When Sn4SO7 in R3, rhombohedral is calculated with DFT-r2SCAN, the hole mass (harmonic mean over directions) is 2.363 m_e, the median energy of the optical transitions is 7.061 eV and the energy of mixing from SnO2 and SnS2 in the Pa-3 structure is 147.7 meV/atom. When Bi3Ca3As2PSe2S in P1, triclinic is calculated with AM05, the hole mass (harmonic mean over directions) is 0.402 m_e. We ran DFT-r2SCAN on In6TeSe2S12 in I4/m, tetragonal and found that its hole mass (harmonic mean over directions) is 1.591 m_e and its energy of mixing from In2TeS4 and In2SeS4 in the I4/m structure is 3.012 meV/atom. When SrKBr3 in Cmcm, orthorhombic is calculated with r²SCAN+rVV10, the hole mass (harmonic mean over directions) is 1.374 m_e. When ordered Cd0.6Hg0.4S0.2Te0.8 in R3m, rhombohedral is calculated with EV93, the hole mass (harmonic mean over directions) is 0.111 m_e. We ran rVV10 on a two-dimensional structure of HfTeSe4 in C2/m, monoclinic (2 layers) and found that its hole mass (harmonic mean over directions) is 0.203 m_e. When a two-dimensional structure of SbSeO in C2, monoclinic (4 layers) is calculated with rVV10, the hole mass (harmonic mean over directions) is 2.321 m_e. We ran rVV10 on YHI2 in R3m, rhombohedral and found that its hole mass (harmonic mean over directions) is 1.638 m_e, its shear modulus (Hill average) is 16.44 GPa, its Young's modulus (Hill average) is 41.47 GPa, its elastic constant C11 is 81.22 GPa, its elastic constant C12 is 22.18 GPa and its elastic constant C13 is 9.27 GPa. When Rh4P4Se3S in R3 is calculated with DFT-PBEsol, the hole mass (harmonic mean over directions) is 0.375 m_e, the median energy of the optical transitions is 3.140 eV and the energy of mixing from RhPSe and RhPS in the P213 structure is 10.28 meV/atom. We ran LDA+U on Ga2ZnS2TeSe in P1, triclinic and found that its hole mass (harmonic mean over directions) is 0.293 m_e. We ran DFT-PBEsol on Sn3Si3N8 in Imm2 and found that its hole mass (harmonic mean over directions) is 0.744 m_e, its shear modulus (Hill average) is 125.3 GPa, its Young's modulus (Hill average) is 316.8 GPa, its highest zone-centre vibration of the computed cell is 880.9 cm⁻¹, its Poisson's ratio (Hill average) is 0.264 and its Vickers hardness (empirical estimate) is 18.92 GPa. When α-V2O5 is calculated with rVV10, the hole mass (harmonic mean over directions) is 2.481 m_e. When LuOF in R-3m, rhombohedral is calculated with r²SCAN+rVV10, the hole mass (harmonic mean over directions) is 1.622 m_e. We ran HSE06+D3(BJ) on NbSe2IBr in P-1, triclinic (remark: doubtful) and found that its hole mass (harmonic mean over directions) is 1.337 m_e. We ran DFT-PBEsol on InGa3Al2N6 in C2 and found that its hole mass (harmonic mean over directions) is 0.459 m_e, its shear modulus (Hill average) is 97.42 GPa, its Young's modulus (Hill average) is 247.9 GPa, its Poisson's ratio (Hill average) is 0.272 and its Vickers hardness (empirical estimate) is 14.71 GPa. We ran DFT-r2SCAN on ordered OsSi0.5Ge0.5 in P2_1, monoclinic (remark: doubtful) and found that its hole mass (harmonic mean over directions) is 0.791 m_e. We ran DFT-r2SCAN on a sheet of In2Si2Te5S (remark: doubtful) and found that its hole mass (harmonic mean over directions) is 0.252 m_e. When TeSe2O6 in P2_1/c, monoclinic is calculated with DFT-r2SCAN, the hole mass (harmonic mean over directions) is 0.477 m_e and the median energy of the optical transitions is 5.942 eV. When Ba3SrSeTe3 in Amm2 is calculated with HSEsol, the hole mass (harmonic mean over directions) is 0.400 m_e. We ran DFT-r2SCAN on ordered Cs0.5Rb1.5AgP0.5As0.5 in Pm, monoclinic and found that its hole mass (harmonic mean over directions) is 1.867 m_e and its energy of mixing from Cs4Ag2PAs and Rb4Ag2PAs in the Amm2 structure is 5.664 meV/atom. When a sheet of InSbS in C2/m (2 layers) is calculated with rVV10, the hole mass (harmonic mean over directions) is 0.614 m_e. We ran r²SCAN+D3(BJ) on GaAlIn4Te2Se4 in Cm, monoclinic and found that its hole mass (harmonic mean over directions) is 0.260 m_e and its energy of mixing from In2GaTeSe2 and In2AlTeSe2 in the Cm structure is 7.046 meV/atom. We ran r²SCAN+D3(BJ) on ordered In0.5Ga0.5S0.5Te0.5 in P-3m1, trigonal (remark: doubtful: the gap is so narrow that the bands may be inverted) and found that its hole mass (harmonic mean over directions) is 0.226 m_e. We ran DFT-HSE06 on SrCaB4C4 in I422 and found that its hole mass (harmonic mean over directions) is 0.483 m_e, its shear modulus (Hill average) is 98.56 GPa, its Young's modulus (Hill average) is 239.0 GPa, its energy of mixing from SrB2C2 and CaB2C2 in the I4/mcm structure is 11.51 meV/atom, its Poisson's ratio (Hill average) is 0.213 and its longitudinal speed of sound in a polycrystal is 9.149 km/s.